Computed values

When the gas-phase dissociative ionization e⁻ + Ti(iPr)(OMe)3 → Ti(iPr)(OMe)2⁺ (rearranged) + OCH3 + 2 e⁻ is calculated with B2GP-PLYP-D3(BJ)//ωB97X-D3(BJ) (remark: not checked against measurements), the reaction threshold energy from thermochemistry at 0 K is 10.45 eV.
We ran ωB97M-V//ωB97X-D3(BJ) on the gas-phase dissociative electron attachment e⁻ + Ru(PhEt)(chd) → Ru(PhEt)⁻ + chd (PhEt: ethylbenzene, chd: 1,3-cyclohexadiene) (remark: not checked against measurements) and found that its reaction threshold energy from thermochemistry at 0 K is 3.20 eV.
When the gas-phase dissociative electron attachment e⁻ + MoCl2(PMe3)2 → MoCl(PMe3)2 + Cl⁻ is calculated with r2SCAN-D4//ωB97X-D3(BJ) (remark: not checked against measurements; a ground state's spin is unsure), the reaction threshold energy from thermochemistry at 0 K is 1.02 eV.
When dissociative electron attachment to gas-phase RuO2F yielding RuOF⁻ + O is calculated with B2GP-PLYP-D3(BJ)//ωB97X-D3(BJ) (remark: not checked against measurements; a ground state's spin is unsure), the reaction threshold energy from thermochemistry at 0 K is 3.19 eV.
We ran PBE0-D3(BJ)//ωB97X-D3(BJ) on the gas-phase ion-pair formation e⁻ + AlCl2(Me-amd) → AlCl2⁻ + Me-amd⁺ (rearranged) + e⁻ (Me-amd: N,N'-dimethylacetamidinato) (remark: not checked against measurements) and found that its reaction threshold energy from thermochemistry at 0 K is 11.12 eV.
We ran CCSD(T)//ωB97X-D3(BJ) on the gas-phase ion-pair formation e⁻ + Zr(NMe2)(OH) → Zr(NMe2)⁺ (rearranged) + OH⁻ + e⁻ (remark: not checked against measurements; a ground state's spin is unsure) and found that its reaction threshold energy from thermochemistry at 0 K is 9.50 eV.
We ran B2GP-PLYP-D3(BJ)//ωB97X-D3(BJ) on the gas-phase dissociative ionization e⁻ + Hf(NMe2)2(OH) → Hf(NMe2)2 + OH⁺ + 2 e⁻ (remark: not checked against measurements) and found that its reaction threshold energy from thermochemistry at 0 K is 18.37 eV.
When the gas-phase dissociative ionization e⁻ + WCl5(NCMe) → WCl5 + MeCN⁺ + 2 e⁻ (NCMe: acetonitrile) is calculated with ωB97M-V//ωB97X-D3(BJ) (remark: not checked against measurements), the reaction threshold energy from thermochemistry at 0 K is 12.68 eV.
We ran PBE0-D3(BJ)//ωB97X-D3(BJ) on the gas-phase dissociative ionization e⁻ + In(CH2tBu)Cl2 → In(CH2tBu)Cl + Cl⁺ + 2 e⁻ (remark: not checked against measurements) and found that its reaction threshold energy from thermochemistry at 0 K is 16.86 eV.
We ran r2SCAN-D4//ωB97X-D3(BJ) on electron-impact ion-pair formation from gas-phase MoS3 giving MoS2⁺ and S⁻ (remark: not checked against measurements; the double hybrid and the other functionals disagree) and found that its reaction threshold energy from thermochemistry at 0 K is 10.36 eV.
When the gas-phase dissociative electron attachment e⁻ + GeMe3(dmae) → GeMe2(dmae)⁻ + CH3 (dmae: 2-dimethylaminoethoxo) is calculated with PBE0-D3(BJ)//ωB97X-D3(BJ) (remark: not checked against measurements), the reaction threshold energy from thermochemistry at 0 K is 1.81 eV.
When electron-impact ion-pair formation from gas-phase CF3SO3H giving CF2SO2OH⁺ and F⁻ (parent molecule: trifluoromethanesulfonic acid) is calculated with ωB97M-V//ωB97X-D3(BJ) (remark: not checked against measurements), the reaction threshold energy from thermochemistry at 0 K is 10.83 eV.
When the gas-phase dissociative electron attachment e⁻ + InBr3(PMe3) → InBr2(PMe3) + Br⁻ is calculated with ωB97M-V//ωB97X-D3(BJ) (remark: not checked against measurements), the reaction threshold energy from thermochemistry at 0 K is 0.23 eV.
We ran B2GP-PLYP-D3(BJ)//ωB97X-D3(BJ) on the loss of H⁻ from FSO3H on gas-phase electron attachment to leave neutral OSFO2 (parent molecule: fluorosulfonic acid) (remark: not checked against measurements) and found that its reaction threshold energy from thermochemistry at 0 K is 4.13 eV.
We ran CCSD(T)//ωB97X-D3(BJ) on the electron-induced fragmentation of a free Mo(O2CH) molecule into a singly charged molybdenum cation, neutral O2CH and 2 outgoing electrons (remark: not checked against measurements) and found that its reaction threshold energy from thermochemistry at 0 K is 10.89 eV.
When the gas-phase dissociative electron attachment e⁻ + RuClBr2 → RuBr2⁻ + Cl is calculated with CCSD(T)//ωB97X-D3(BJ) (remark: not checked against measurements), the reaction threshold energy from thermochemistry at 0 K is -0.33 eV.
We ran PBE0-D3(BJ)//ωB97X-D3(BJ) on the gas-phase ion-pair formation e⁻ + LaH(OMe)2 → LaH(OMe)⁺ + OCH3⁻ + e⁻ (remark: not checked against measurements) and found that its reaction threshold energy from thermochemistry at 0 K is 8.36 eV.
When the gas-phase dissociative ionization e⁻ + Fe(allyl)2 → Fe(allyl) + allyl⁺ + 2 e⁻ is calculated with r2SCAN-D4//ωB97X-D3(BJ) (remark: not checked against measurements; a ground state's spin is unsure), the reaction threshold energy from thermochemistry at 0 K is 11.73 eV.
When the process C6F12O(g) + e⁻ → CF3CFC(O)CF(CF3)2(g) + F⁺(g) + 2e⁻ (parent molecule: perfluoro(2-methyl-3-pentanone)) is calculated with B2GP-PLYP-D3(BJ)//ωB97X-D3(BJ) (remark: this method's mean absolute error is over its lab check's limit), the reaction threshold energy from thermochemistry at 0 K is 21.87 eV.
When ion-pair production in the gas phase (e + SiH(NH2)3 → SiH(NH2)2⁺ + NH2⁻ + e) is calculated with B2GP-PLYP-D3(BJ)//ωB97X-D3(BJ) (remark: not checked against measurements), the reaction threshold energy from thermochemistry at 0 K is 9.83 eV.
When the gas-phase dissociative ionization e⁻ + MeN=CH2 → H2CN + CH3⁺ + 2 e⁻ (parent molecule: N-methylmethanimine) is calculated with CCSD(T)//ωB97X-D3(BJ), the reaction threshold energy from thermochemistry at 0 K is 12.85 eV.
When the gas-phase ion-pair formation e⁻ + ZnEt(OtBu) → ZnEt⁻ + OtBu⁺ (rearranged) + e⁻ is calculated with PBE0-D3(BJ)//ωB97X-D3(BJ) (remark: not checked against measurements), the reaction threshold energy from thermochemistry at 0 K is 8.80 eV.
We ran CCSD(T)//ωB97X-D3(BJ) on electron-impact cracking of SnF(OH)3 gas to Sn(OH)3⁺ + F + 2e⁻ (remark: not checked against measurements) and found that its reaction threshold energy from thermochemistry at 0 K is 12.95 eV.
When the process ZrF2(OH)2(g) + e⁻ → ZrF(OH)2(g) + F⁺(g) + 2e⁻ is calculated with PBE0-D3(BJ)//ωB97X-D3(BJ) (remark: not checked against measurements), the reaction threshold energy from thermochemistry at 0 K is 23.99 eV.
We ran B2GP-PLYP-D3(BJ)//ωB97X-D3(BJ) on electron-impact ion-pair formation from gas-phase H2NCH2CH2NH2 giving NH2CHCH2NH2⁺ and H⁻ (parent molecule: ethylenediamine) (remark: not checked against measurements) and found that its reaction threshold energy from thermochemistry at 0 K is 8.63 eV.
When the gas-phase ion-pair formation e⁻ + WF5(NHtBu) → WF4(NHtBu)⁺ + F⁻ + e⁻ is calculated with r2SCAN-D4//ωB97X-D3(BJ) (remark: not checked against measurements), the reaction threshold energy from thermochemistry at 0 K is 8.92 eV.
When dissociative electron attachment to gas-phase Rh(C2H4)(CO) producing Rh(CO)⁻ and C2H4 is calculated with ωB97M-V//ωB97X-D3(BJ) (remark: not checked against measurements; unsure, as CCSD(T) disagrees), the reaction threshold energy from thermochemistry at 0 K is 0.36 eV.
We ran r2SCAN-D4//ωB97X-D3(BJ) on the gas-phase dissociative electron attachment e⁻ + Hdmpd → (CH3)2CCHCCH2⁻ + CH3 (parent molecule: 2,4-dimethyl-1,3-pentadiene) (remark: not checked against measurements) and found that its reaction threshold energy from thermochemistry at 0 K is 2.86 eV.
When the gas-phase dissociative electron attachment e⁻ + AlMe3(OH2) → AlMe2(OH2)⁻ (as loosely held pieces) + CH3 is calculated with ωB97M-V//ωB97X-D3(BJ) (remark: not checked against measurements), the reaction threshold energy from thermochemistry at 0 K is 2.92 eV.
We ran r2SCAN-D4//ωB97X-D3(BJ) on electron-impact polar dissociation of Sc(NH2) gas to NH2⁻ + Sc⁺ (remark: not checked against measurements; an electronic state is unsure) and found that its reaction threshold energy from thermochemistry at 0 K is 9.40 eV.
When the gas-phase dissociative electron attachment e⁻ + Si(NH2)(OMe)2 → Si(OMe)2 + NH2⁻ is calculated with ωB97M-V//ωB97X-D3(BJ) (remark: not checked against measurements), the reaction threshold energy from thermochemistry at 0 K is 1.62 eV.
When the gas-phase electron-impact dissociative ionization e + CrO2(NH2)2 → CrO2(NH2)⁺ + NH2 + 2e is calculated with B2GP-PLYP-D3(BJ)//ωB97X-D3(BJ) (remark: not checked against measurements; a structure keeps a stray imaginary mode), the reaction threshold energy from thermochemistry at 0 K is 11.95 eV.